DFT results

Compound; Space group; Method; Remark; ΔHf [eV per atom]; expt.
ScHfAu2; Fm-3m, No. 225; RPA@r2SCAN; -; -0.6; -
Cs4CuAu2Ag; Pmm2, No. 25; r2SCAN+SOC; doubtful: it includes the strain energy of another functional's geometry; -0.1; -
Y3ScP4; Pm-3m, No. 221; PET-OMAD-S (machine-learned potential); -; -1.6; -
CaBi2; Cmcm, No. 63; GGA-PBEsol; -; -0.6; -
Ta3NbAsBi3; Cm; optB88-vdW; doubtful: it includes the strain energy of another functional's geometry; 0.3; -
CaHfN2; I-42d, No. 122; AM05; doubtful: it includes the strain energy of another functional's geometry; -1.4; -
BaZrN2; I-42d, No. 122; GGA-PBEsol; -; -1.3; -
LiH2N; P-421m, No. 113; rVV10; -; -0.5; LiH2N (tetragonal, I-4): formation enthalpy -182 kJ/mol (298 K)
BaSrZn; P4/mmm, No. 123; LDA; -; -0.1; -
CuSiS3; C2/m; r2SCAN+rVV10; -; -0.6; -
HgGa2SeTe3; P1, No. 1; LDA; doubtful: it includes the strain energy of another functional's geometry; -0.3; -
LiBrF6; R-3m; HSE; -; -1.3; -